Computed values

| Crystal | Space group | Theory | Superconducting temperature at other mu star (0.10) [K] | Superconducting temperature at other mu star (0.16) [K] |
|---|---|---|---|---|
| hexagonal La-Ni-Pd-Sn compound La3NiPd2Sn3 | P-62m, #189 | r2SCAN meta-GGA | 0.00 | 0.00 |
| L12 Cu3Al | Pm-3m, #221 | r2SCAN meta-GGA | 0.00 | 0.00 |
| tetragonal Y-Au-Al compound YAuAl3 | I4mm, #107 | r2SCAN meta-GGA | 0.00 | 0.00 |
| orthorhombic Ba-Au compound BaAu | Pnma, #62 | r2SCAN meta-GGA | 0.14 | 0.00 |
| hexagonal magnesium platinum silicide (Mg2PtSi) | P63/mmc, #194 | PBEsol+SOC | 0.00 | 0.00 |
| anti-CdI2-type dititanium oxide | - | r2SCAN meta-GGA | 0.00 | 0.00 |
| tetragonal tin monophosphide (SnP) | I4mm, #107 | r2SCAN meta-GGA | 0.46 | 0.00 |
| orthorhombic La-Mg-Zn compound LaMg6Zn6 | Immm, #71 | r2SCAN meta-GGA | 0.00 | 0.00 |
| cubic scandium tin boride (Sc3SnB) | Pm-3m, #221 | r2SCAN meta-GGA | 0.00 | 0.00 |
| A15 Mo3Sn | Pm-3n | PBEsol+SOC | 1.6 | 0.32 |
| hexagonal calcium palladium germanide (Ca2PdGe3) | P6/mmm, #191 | r2SCAN meta-GGA | 0.00 | 0.00 |
| ζ′-Au5Sn | - | r2SCAN meta-GGA | 1.3 | 0.51 |